[DFT-HSE06] regular Si atom (as a self-trapping site) near the interface of HfO2/SiO2 on Si(001), 0.2 Å into the amorphous HfO2 from interface 2, the first interface of SiO2 with HfO2, at a site bonded to 4 O (remark: one site in one model; shallow levels aren't counted): thermodynamically stable charge state across the entire band gap of Si = 0.00 e